Computed values

Crystal; Space group; Case; Functional; Result
Cl6CrMn2; C2/m; -; r2SCAN+rVV10; total magnetic moment per atom 1.56 μB/atom
Au4Mg3Nb; P4/mmm; -; MACE-MPA-0 (machine-learned potential); "c44 63.94 GPa; νH 0.347; vL (polycrystal) 3.471 km s⁻¹; aggregate shear-wave velocity VS 1.678 km s⁻¹; Debye characteristic temperature from elastic data 215.0 K"
Pu4S3Se; Pm-3m; +2.4% (001) biaxial strain; PBEsol; "electronic density of states near the Fermi level (within about 0.2 eV) 3.318 states/eV per atom; spin polarization near the Fermi level 90.73 %; largest local magnetic moment (spin contribution) 4.955 μ_B; mean in-plane normal stress in the tension-positive convention 4.810 GPa"
LiCa2AgP2; P-6m2; -; SOGGA11; formation energy per atom -1.02 eV/atom
K2LaNb5O15; P4/mbm; -1.2% biaxial strain in the (001) plane; r²SCAN; perpendicular strain ε⊥ along the (001) normal 0.506 %
CrInF6; R-3; -; PBEsol+SOC; "largest local magnetic moment (spin contribution) 2.790 μ_B; largest magnitude of the atomic orbital moment μL 0.040 μ_B"
BiCsKLaTe4; P2/m; -; HSE06; atomic volume 40.8 Å³ per atom
GaSrZn3; I4mm; +1.5% biaxial strain parallel to (110), zero out-of-plane strain; PET-OMAD-S (machine-learned potential); "strain energy Es 3.294 meV atom⁻¹; mean in-plane normal stress in the tension-positive convention 1.742 GPa"